First-principles data

compound & space group & case & theory & result & measured \\
\hline
alpha-BeH2 & Ibam & - & Boltzmann equation in r²SCAN & fractional contribution of intermode tunnelling to κ_ph at T = 300 K from the phonon Boltzmann equation in r2SCAN 3.90 %; ratio of largest to smallest principal lattice thermal conductivity at 300 K from the phonon Boltzmann equation at the r²SCAN level 1.52; minimum over directions of the lattice thermal conductivity κ_l at 300 K from r2SCAN Boltzmann transport 11.18 W m-1 K-1; average phonon linewidth-to-frequency ratio at 300 K from the Boltzmann transport equation with r2SCAN 2.87 %; lattice thermal conductivity (κ_xx + κ_yy + κ_zz)/3 at 300 K in r2SCAN 14.5 W m-1 K-1 & - \\
Sr₂H₂O & P-3m1 & - & HSE06 & calculated E_g^dir 4.70 eV; crystallographic density D_x 3.93 g cm⁻³; decomposition energy ΔE_d (compound minus competing phases) 55 meV per atom & - \\
Co₂Pt₃O₈ & P4₃32 & - & r²SCAN+U & largest atom-resolved magnetic moment 2.45 μ_B; saturation magnetisation μ_0M_s 0.00 T; energy change from FM to the most stable non-FM ordering -8 meV per magnetic atom & - \\
Ba₂WO₄(O₂) & P2₁/c & - & r²SCAN+rVV10 & volume per atom 15.9 Å3/atom & - \\
RuONCl₃ & Cmcm & - & HSE06 & calculated E_g^dir 3.28 eV & - \\
FeCoPt₂ & P4/mmm & - & r2SCAN & G-modulus 96 GPa; elastic modulus 251 GPa & - \\
Zr₃AlC₃ & P6₃/mmc & - & phonons alone in r²SCAN, at 300 K & electronic mean free path ℓ at T = 300 K calculated with r²SCAN 7.7 nm & - \\
Be₂SiP₂S & I-4m2 & - & r2SCAN & G-modulus 73 GPa; elastic modulus 176 GPa & - \\
Mg₄RhPd & I422 & - & r2SCAN & compression modulus 66 GPa & - \\
MgO & P6₃/mmc & temperature: 300 & Boltzmann equation in r²SCAN & lattice thermal conductivity (κ_xx + κ_yy + κ_zz)/3 at 300 K in r2SCAN 25.2 W m-1 K-1; minimum over directions of the lattice thermal conductivity κ_l at 300 K from r2SCAN Boltzmann transport 20.05 W m-1 K-1; ratio of largest to smallest principal lattice thermal conductivity at 300 K from the phonon Boltzmann equation at the r²SCAN level 1.38; average phonon linewidth-to-frequency ratio at 300 K from the Boltzmann transport equation with r2SCAN 0.80 %; fractional contribution of intermode tunnelling to κ_ph at T = 300 K from the phonon Boltzmann equation in r2SCAN 4.45 % & MgO (Fm-3m): thermal conductivity 38 W/(m K) (ceramic, 298 K) \\
ilmenite-type CuVO₃ & R-3 & - & Boltzmann equation in r²SCAN & fractional contribution of intermode tunnelling to κ_ph at T = 300 K from the phonon Boltzmann equation in r2SCAN 12.92 %; ratio of largest to smallest principal lattice thermal conductivity at 300 K from the phonon Boltzmann equation at the r²SCAN level 1.69; minimum over directions of the lattice thermal conductivity κ_l at 300 K from r2SCAN Boltzmann transport 2.74 W m-1 K-1; average phonon linewidth-to-frequency ratio at 300 K from the Boltzmann transport equation with r2SCAN 3.83 %; r2SCAN BTE lattice thermal conductivity at 300 K, averaged over x, y and z 4.00 W m-1 K-1 & - \\
BaGeO2 & Cmcm & - & r2SCAN & volume per atom 20.0 Å3/atom & - \\